Computed values

crystal & space group & case & functional & remark & result \\
\hline
A-lanthanum(III) oxide & - & manganese-on-lanthanum substitution, charge +2, spin 1, about C3v symmetry, nucleus: La with 7 O at 2.32 to 2.85 Å, 3.43 Å from the atom with the most spin, mean of 3 alike & DD-PBE0 on HSE06 geometries & - & net spin on the atom (in its Voronoi cell) 0.004 electrons \\
HZO (HfZrO$_{4}$) & Pc & defect pair of a tantalum-on-hafnium substitution and an yttrium-on-hafnium substitution, polar orthorhombic phase, Hf and Zr in alternate (001) planes, charge +1, spin 1/2, about C1 symmetry, nucleus: Y with 7 O at 2.15 to 2.42 Å, part of the defect, 4.64 Å from the atom with the most spin & DD-PBE0 on HSE06 geometries & a lower, rearranged state exists & net spin on the atom (in its Voronoi cell) 0.004 electrons \\
cubic copper (Cu) & Fm-3m & randomly placed Pt atoms on Cu sites, 12.0 defects per 100 lattice sites & PBEsol & - & density of states at the Fermi level 0.31 states/(eV atom) \\
bare θ-TaN(0001), ending in Ta & - & ordered monolayer of the thiol C18H38S (R-SH → RS* + ½ H2, R = octadecyl) & optB88-vdW on rev-vdW-DF2 geometries & this kind of calculation missed its lab check & packing density with the lowest energy per molecule (out of 3.84, 4.48 and 5.38) 4.48 molecules/nm² \\
bare monoclinic ZrO2(-111) & - & ordered monolayer of the phosphonic acid C11H26NO3P (R-PO(OH)2 → RPO3H* + H*, R = 11-aminoundecyl, H* on a surface anion), 2.25 molecules per nm², 1 per cell & r2SCAN+rVV10 on rev-vdW-DF2 geometries & not checked against measurements; protons moved, so the layer isn't quite the equation's product & reaction energy per molecule (from the uncoated surface and the gas, negative if favourable) -4.60 eV \\
free monolayer of h-BN & - & one impact of a neutral 5 eV F atom, incident along the normal, aimed at a point 0.1 Å from the highest B atom, on a line that passes 0.10 Å from B at the top and 1.38 Å from N at the top, slab at 0 K, depths below the host's highest atom, negative above it & r2SCAN molecular dynamics & one trajectory, not a mean & depth of the projectile (at 1.2 fs) -3.06 Å; depth of the projectile (at 9.7 fs) -2.43 Å; depth of the projectile (at 18 fs) -1.80 Å; depth of the projectile (at 26.5 fs) -1.26 Å; depth of the projectile (at 32.4 fs) -1.28 Å; depth of the projectile (at 54.7 fs) -1.81 Å \\
zinc-blende gallium(III) arsenide & - & defect pair of a gallium antisite on the arsenic site and a nitrogen-on-arsenic substitution, defect charge -1, Cs point symmetry & RPBE at r2SCAN's lattice & the cell may be too small & mean distance from N to 4 Ga neighbours (for the defect's N, 64-site cell, one k-point) 2.069 Å \\
surface reaction MoOI$_{4}$_ads → MoOI$_{3}$_ads + I_ads on tetragonal MoSi$_{2}$(110) terminated by both Mo and Si atoms & - & - & optB88-vdW//rev-vdW-DF2 & this method puts whole depositions too far uphill & reaction energy (each species adsorbed separately) -0.52 eV \\
C-site vacancy in the interface region of Al$_{2}$O$_{3}$ on a 4H-SiC(0001) substrate & - & within the 4H-SiC layer, 1.4 Å from its Si-polar (0001) face adjoining Al$_{2}$O$_{3}$ at interface 1, site bonded to 4 Si & HSE06 & one site in one model; a metastable level; the defect moves or rebonds away from this site; not converged with the cell's size; this method missed its lab check & transition level above valence band of 4H-SiC (+4/+3) 0.34 eV; transition level below conduction band of 4H-SiC (+4/+3) 2.80 eV; transition level above valence band of amorphous Al2O3 (+4/+3) 1.92 eV; transition level below conduction band of amorphous Al2O3 (+4/+3) 3.51 eV; transition level above valence band of 4H-SiC (+3/+2) 0.20 eV; transition level below conduction band of 4H-SiC (+3/+2) 2.93 eV \\
monoclinic hafnium dioxide & P2$_{1}$/c & defect pair of a silicon-on-hafnium substitution and a silicon-on-hafnium substitution, M$_{tot}$ = 1 μ_B at q = -1, M$_{tot}$ = 0 μ_B at q = -2 & HISS & one charge is never the lowest (negative U); such barriers missed their lab check, and real ones can be far lower & classical capture barrier from the configuration-coordinate curves (electron capture at charge -1) 0.01 eV; Marcus capture barrier (electron capture at charge -1) 0.02 eV \\
amorphous Ga-Zn-O with Ga:Zn = 1:2 & - & O atom (bonded to 2 Ga and 1 Zn; 3.92 Å from the defect) at interstitial H (charge +1; as a hydroxyl; nearest metals Ga at 2.5 Å, Zn at 2.6 Å, Zn at 2.7 Å, Ga at 2.8 Å and Zn at 3.0 Å) & r2SCAN & such values missed their lab check; a learned potential made the glass; includes a lasting rearrangement of the glass; the sign means little, as η is near 1 & quadrupole coupling C_Q of ¹⁷O 4.71 MHz; field-gradient asymmetry η 0.91 \\
amorphous phase of In-Ga-Zn-O with 1:3:6 cation stoichiometry & - & Zn atom (bonded to 4 O at 1.86 to 2.25 Å), no defects, quench #8 & r2SCAN & such values missed their lab check; a learned potential made the glass; the sign means little, as η is near 1 & quadrupole coupling C_Q of ⁶⁷Zn 34.3 MHz; field-gradient asymmetry η 0.97 \\
MgZnSe2 & P-4m2 & As on Se's site, an ordered alloy, in the growth that favours it most, with chemical potentials relative to the elements of -0.2 eV for As and -1.46 eV for Se & r2SCAN+rVV10 with HSE06 band edges & not checked against measurements & formation energy with Fermi level at valence band top (charge +3) 0.86 eV; formation energy with Fermi level at valence band top (charge +2) 0.91 eV; formation energy with Fermi level at valence band top (charge +1) 1.10 eV; formation energy with Fermi level at valence band top (charge 0) 1.36 eV; formation energy with Fermi level at valence band top (charge -1) 2.59 eV; formation energy with Fermi level in mid gap 1.12 eV \\
H absorbed interstitially just under the (10-10) surface of Ru & - & 7 H adatoms per cell (10.1 nm⁻²), the most weakly bound one moved to its preferred site between 2.15 and 4.3 Å deep while the rest remain adsorbed & BEEF-vdW on rescaled rev-vdW-DF2 geometries & the same calculation in rev-vdW-DF2 missed its lab check on pure metals & energy relative to H on the surface 0.74 eV \\
MFM capacitor at 0 V (ferroelectric: tetragonal P4mm PbTiO$_{3}$ (001), both electrodes: Pt (001)) & - & 17 cation planes, PbO-terminated, fcc Pt strained to the film, abrupt single-domain model, with Ba in place of all the outermost cations at the top interface & r2SCAN+rVV10 & not checked against measurements & energy difference between the polarities (polarized up minus down) 0.04 J/m² \\
amorphous phase of In-Ga-Zn-O with 1:4:1 cation stoichiometry & - & Zn atom (neighbours O at 1.91, 1.96, 2.02 and 2.08 Å; nearest metal Ga at 2.80 Å), no defects, quench #7 & r2SCAN ΔSCF & not checked against measurements; a learned potential made the glass & core-level Zn 2p binding-energy shift (relative to its element's mean in the defect-free film) 0.29 eV \\